Simulation summary

tetragonal ordered ZnS₀.₅Te₀.₅ [I4̄2d, No. 122] / HSE06 hybrid DFT / theoretical band gap 2.42 eV; vs measured: ZnS0.5Te0.5 (alloy): band gap 2.36 eV